Crystal  Symmetry  Case  Functional  Result
Sc4SSe5  No. 12  +2.4% axial strain in the [100] direction  PET-OMAD-S (machine-learned potential)  ΔE vs. the undeformed cell 3.831 meV atom⁻¹; applied uniaxial stress (σ > 0 for tension) 2.203 GPa
stannite Cu2HgSnSe4  I-42m  +1% biaxial strain in the (001) plane  PET-OMat-S (machine-learned potential)  ΔE vs. the undeformed cell 0.803 meV atom⁻¹; average of the two in-plane principal stresses (tension taken as positive) 0.501 GPa
CdBr2  -  freestanding sheet, uniaxially strained in-plane by +1%, normal to a shortest lattice vector  r²SCAN  ΔE vs. the undeformed cell 0.250 meV atom⁻¹; 2D uniaxial stress σ (positive in tension) 0.259 N/m
ZrFe4Hf  No. 216  uniaxial [001] strain of +2%, laterally clamped  PET-OMat-S (machine-learned potential)  ΔE vs. the undeformed cell 3.469 meV atom⁻¹; applied uniaxial stress (σ > 0 for tension) 3.977 GPa
Co9WVTi  No. 160  -2.4% biaxial strain parallel to (11-20)  PET-OMat-S (machine-learned potential)  ΔE vs. the undeformed cell 18.35 meV atom⁻¹; average of the two in-plane principal stresses (tension taken as positive) -11.13 GPa
C10H10O2S2  No. 15  (010) biaxial strain, ε∥ = +1.5%, ε⊥ = 0  rVV10  ΔE vs. the undeformed cell 0.574 meV atom⁻¹; average of the two in-plane principal stresses (tension taken as positive) 0.557 GPa
rock-salt CaO  Fm-3m  -2.4% uniaxial strain along [110]  r2SCAN+rVV10  ΔE vs. the undeformed cell 5.342 meV atom⁻¹; applied uniaxial stress (σ > 0 for tension) -5.009 GPa
In2K2S3Te  No. 5  +2% biaxial strain parallel to (010)  GGA-PBEsol  ΔE vs. the undeformed cell 2.804 meV atom⁻¹; average of the two in-plane principal stresses (tension taken as positive) 0.735 GPa